amorphous Sn39In24Ga21Zn16 oxide by r2SCAN with HSE06's shift (remark: a learned potential made the glass) => n (λ = 633 nm) 2.049
a-Si46N34C20 (mass density 2.736 g cm⁻³) by r2SCAN with HSE06's shift (remark: a learned potential made the glass; this method failed a lab check: refractive index) => n (λ = 633 nm) 2.372
amorphous 41.8In2O3-29.8SnO2-28.4ZnO (mol%) by r2SCAN with HSE06's shift (remark: a learned potential made the glass) => n (λ = 633 nm) 2.136
amorphous 39.5In2O3-45ZnO-15.5Al2O3 (mol%) by r2SCAN with HSE06's shift (remark: a learned potential made the glass) => n (λ = 633 nm) 2.021
amorphous 58.1ZnO-16.3Al2O3-25.6MgO (mol%) by r2SCAN with HSE06's shift (remark: a learned potential made the glass) => n (λ = 633 nm) 1.827
amorphous 62.5ZnO-33.3SnO2-4.2Al2O3 (mol%) by r2SCAN with HSE06's shift (remark: a learned potential made the glass) => n (λ = 633 nm) 2.011
amorphous In73Si12Ge10Hf5 oxide by r2SCAN with HSE06's shift (remark: a learned potential made the glass) => n (λ = 633 nm) 1.995
amorphous Zn53In34Al13 oxide by r2SCAN with HSE06's shift (remark: a learned potential made the glass) => n (λ = 633 nm) 2.037
amorphous 35In2O3-57.1SnO2-7.9Ga2O3 (mol%) by r2SCAN with HSE06's shift (remark: a learned potential made the glass) => n (λ = 633 nm) 2.098
amorphous 23.5In2O3-45.7ZnO-30.9SiO2 (mol%) by r2SCAN with HSE06's shift (remark: a learned potential made the glass) => n (λ = 633 nm) 1.889
a-Si55H37N8 (mass density 2.264 g cm⁻³) by r2SCAN with HSE06's shift (remark: a learned potential made the glass; this method failed a lab check: refractive index) => n (λ = 633 nm) 3.377
amorphous Sn58Zn22Hf14Ga6 oxide by r2SCAN with HSE06's shift (remark: a learned potential made the glass) => n (λ = 633 nm) 2.052